DFT results

Q: What does DFT (PBE) give for InGaAs2 [P-4m2] (on the lattice of InGaP2)?
A: The mean distance to the nearest neighbour is 2.449 Å and the mean distance from the As site to its 4 nearest neighbours is 2.484 Å.